{"formula": "YSc4InN6", "sg": "Pmmm", "xc": "PET-OMAD-S+D3(BJ) (machine-learned potential)", "lowest optical-branch frequency at the BZ center (negative for an imaginary mode) [cm^-1]": 111.8}
{"formula": "AuCdCuGeTe4", "sg": "I-4", "xc": "PET-OMAD-S (machine-learned potential)", "remark": "without LO-TO splitting", "ω_max(Γ) [cm^-1]": 210}
{"formula": "InGaAl2P3Sb", "sg": "Cm", "xc": "r2SCAN+D3(BJ)-ATM", "direction-averaged hole mass mh (harmonic mean) [mₑ]": 0.241}
{"formula": "ordered In2.5Al0.5P2Bi", "sg": "P3m1", "xc": "PET-OMat-S (machine-learned potential)", "remark": "without LO-TO splitting", "ω_max(Γ) [cm^-1]": 395}
{"formula": "MgScPdNi", "sg": "F-43m", "xc": "hybrid DFT (HSE06)", "N(E) within ~0.2 eV of EF [states/eV per atom]": 0.492, "Fermi-surface average of vF [10⁵ m/s]": 6.968, "modulus of rigidity (Hill average) [GPa]": 31.51, "Young's modulus (Voigt–Reuss–Hill average) [GPa]": 85.90, "C11 [GPa]": 128.6, "C12 [GPa]": 92.54}
{"formula": "Cd3Hg2S5", "sg": "R3m", "case": "-3% uniaxial strain along [0001], other dimensions held", "xc": "SevenNet-l3i5+D3(BJ) (machine-learned potential)", "remark": "without LO-TO splitting", "ω_max(Γ) [cm^-1]": 296}
{"formula": "tetragonal S2Si", "case": "(001)-plane biaxial strain: +1.6%", "xc": "PET-OMat-S (machine-learned potential)", "lowest optical-branch frequency at the BZ center (negative for an imaginary mode) [cm^-1]": 136.7, "average lattice thermal conductivity at 300 K [W/mK]": 12.61, "phonon thermal conductivity perpendicular to the c-axis at 300 K [W/mK]": 12.38, "κL,c(300 K) [W/mK]": 13.07, "mean κ_lat of the monoisotopic crystal at T = 300 K [W/mK]": 12.79}
{"formula": "Al2AsB2P3", "sg": "P3m1", "xc": "DFT (r2SCAN)", "atomic volume [Å³ per atom]": 17}